{"formula": "hydroxylated monoclinic HfO2(-111) with 2.3 terminal and 2.3 bridging OH/nm²", "case": "reaction O-H* + Zr(NMe2)4 → O-Zr(NMe2)3* + HNMe2 (first ligand exchange), surface cell area 1.31 nm²", "xc": "HSE06-D3(BJ)//r²SCAN+rVV10", "remark": "not checked against measurements; includes a rearrangement after desorption", "desorption energy of the gaseous product [eV]": -0.17}
{"formula": "Al(111) at a terrace loading of 3.6 Br/nm²", "case": "etch step *AlBr + *Br → AlBr2(g) (the Al is an adatom, and takes Br from the terrace), surface unit cell of 1.10 nm²", "xc": "RPBE//r²SCAN+rVV10", "remark": "not checked against measurements; the open-shell product is less sure", "product desorption energy [eV]": 1.44}
{"formula": "strained Ge(001)-2x1:H (−3.0% in-plane, negative for compression)", "case": "reaction H* + H* → H2(g) (recombinative desorption; both atoms leave one Ge atom) with both atoms from the first of two neighbouring top atoms that aren't dimerised (GeH-H and GeH-H), surface cell area 2.41 nm²", "xc": "r²SCAN+rVV10", "remark": "not checked against measurements; includes a rearrangement after desorption", "desorption energy of the gaseous product [eV]": -0.20}
{"formula": "otherwise clean Si(001)-2×1 with one Ge atom in the nearest top site of the same kind that isn't bonded to the site", "case": "reaction H* + H* → H2(g) (recombinative desorption) at neighbouring atoms of two dimers in one row (Si-H and Si-H), surface cell area 2.36 nm²", "xc": "HSE06-D3(BJ)//r²SCAN+rVV10", "remark": "not checked against measurements; a bare dimer is flat rather than buckled in some state; includes a rearrangement after desorption", "desorption energy of the gaseous product [eV]": -0.24}